Computed values

HgBeZn2S2Se2 (#3) / PBEsol / min. optical phonon freq. at Γ (imag. as negative) 46.87 cm⁻¹
infinite-layer CaCuO2, +2% (100) biaxial strain / PET-OMAD-S (machine-learned potential) / min. optical phonon freq. at Γ (imag. as negative) 91.51 cm⁻¹
BaTiF6 (R-3m), +1.2% uniaxial strain along [11-20] / r2SCAN / V/N 14.4 Å^3/atom
HP1-silicon disulfide, pressure: 4 GPa / HSE06+D3 / min. optical phonon freq. at Γ (imag. as negative) 94.13 cm⁻¹